Calculated properties

alpha-germanium, Mg$_\text{Ge}$ defect, in the q = -2 charge state by r²SCAN -> isotropic on-site force constant of Mg 8.5 eV/Å²
cubic gallium(III) arsenide, Mg$_\text{i}$ defect, in the q = +2 charge state by r²SCAN -> isotropic on-site force constant of Mg 7.2 eV/Å²
zinc-blende GeSi [F-43m], Mg on Ge's site, ordered model, charge -2 by r²SCAN -> isotropic on-site force constant of Mg 9.0 eV/Å²
α-Al2O3 [R-3c], interstitial Mg, charge +2 by r²SCAN -> on-site force constant of Mg along the softest direction 19.6 eV/Å², Mg self-force constant in the principal direction of intermediate stiffness 19.6 eV/Å², largest eigenvalue of the on-site force-constant matrix of Mg 36.9 eV/Å²
zinc blende aluminum arsenide [F$\bar{4}$3m, cubic], Mg$_\text{i}$ defect, in the q = +2 charge state by r²SCAN -> isotropic on-site force constant of Mg 8.1 eV/Å²
carbon [Fd$\bar{3}$m, cubic], Mg$_\text{C}$ defect, net charge: +1, number of unpaired electrons: 3 by HSE06 (remark: from a small supercell, whose images affect the defect strongly) -> on-site force constant of Mg along the softest direction 23.8 eV/Å², Mg self-force constant in the principal direction of intermediate stiffness 24.4 eV/Å², largest eigenvalue of the on-site force-constant matrix of Mg 24.4 eV/Å²